Crystal  Space group  Case  Theory  Ionization energy [eV]  observed
BN  Fmm2  (010) surface, ending in BN over BN, from the bulk band edges  HSE06  6.37  -
MgCd4S5  R3m  (11-20) surface, ending in MgCd4S5 over MgCd4S5, from the bulk band edges  HSE06  6.56  -
(101)-oriented C2H3KS3 surface  P21/c, No. 14  top layer H, then H (out of CH), CH (out of KCHS), S, S, KS (out of KCHS), C (out of CH) and H, from the bulk band edges  r²SCAN+rVV10  5.25  -
ZnIn2SnP4  I-42m  (001) surface, ending in half a plane of ZnSn over 2 P, from the bulk band edges  r2SCAN  5.10  -
(001)-oriented GdTa3O9 surface  P21/m, No. 11  top layer 2 O, then Gd, from the bulk band edges  HSE06  7.78  -
(001)-oriented double perovskite strontium yttrium niobate surface  -  top layer O, then 2 Sr, from the bulk band edges  r2SCAN  4.50  -
(110)-oriented kesterite-type copper zinc tin sulphide surface  -  top layer CuSnS2, then S, from the bulk band edges  HSE06  5.60  Cu2ZnSnS4 (I-4): ionisation energy 5.28 eV (single crystal, XPS)
(102)-oriented La2MoO6 surface  I-42m, No. 121  top layer O (out of LaO), then La (out of LaO) and O, from the bulk band edges  HSE06  7.18  -
Ca3As4  Fdd2  (101) surface, ending in As over As and Ca, from the bulk band edges  r²SCAN+rVV10  4.30  -
(001)-oriented Cu2Al2TeS3 surface  C2, No. 5  top layer Cu, then Te, from the bulk band edges  r2SCAN  5.14  -
Ag2HgGeS4  I-42m  (112) surface, ending in 3 S over Ag2HgGe, from the bulk band edges  r2SCAN  6.02  -
monoclinic AlNbO4  C2/m  (111) surface, ending in O over NbO and Al, from the bulk band edges  r2SCAN  7.67  -
(100)-oriented Ba4Sn3O10 surface  I4/mmm, No. 139  top layer Ba4Sn3O10, then Ba4Sn3O10, from the bulk band edges  r2SCAN  4.88  -
GeSiO4  I-4  (112) surface, ending in O over 2 O, from the bulk band edges  HSE06  10.87  -
CaNi2O3(O2)  Pmmn, No. 59  (011)-oriented surface, top layer O, then Ni (out of NiO), O and NiO, from the bulk band edges  r2SCAN  5.53  -
HgCd3Te4  P-43m  (110) surface, ending in Cd2Te2 over HgCdTe2, from the bulk band edges  r²SCAN+rVV10  5.36  -